Computed values

1. ordered Sc0.6Al0.2In0.2N (space group P2/m): DFT (LDA) (remark: doubtful: it includes the strain energy of another functional's geometry) formation energy -1.6 eV/atom
2. NbTi3O8 (space group Pmm2), Bi substituting for Ti (site 1 of 3), substituted fraction x = 1/6: DFT-r2SCAN lattice constant a 3.875 Å, lattice constant b 6.512 Å, lattice constant c 8.391 Å, mean distance from the doped site to its 5 nearest neighbours 2.253 Å, change in volume per atom 0.923 %